Computed values

Task: estimate the RPBE//rev-vdW-DF2 result for the surface reaction CH2CHC_ads → CHCHC_ads + H_ads on single-crystal Pt(111) (remark: not checked against measurements).
Answer: energy change of the surface reaction, each species adsorbed on its own 0.52 eV